Calculated properties

formula  system  functional  remark  C interstitial migration barrier along [-101] [eV]  C interstitial migration barrier along [1-21] [eV]
C diffusion along the coincidence interface of Rh(111) with Ti(0001)  domain matching at 16:13 surface unit cells, 13.9° twist, Ti carrying strains of 1.6% and 1.6%  r²SCAN  this method missed its lab check; an idealized interface; the defect probably lies lower away from the interface  0.77  0.77